Calculated properties

Compound, Symmetry, Theory, net magnetization [μB/atom]
titanium monofluoride, "R-3m, #166", r²SCAN+U+rVV10, 0.00